Computed values

r²SCAN run on alpha-Al2O3 [R-3c], C on O's site, charge -2, C1 symmetry finished: interatomic distance d_C–Al from the defect C, averaged over 3 adjacent Al atoms = 1.901 Å, total spin magnetic moment = 0 μ_B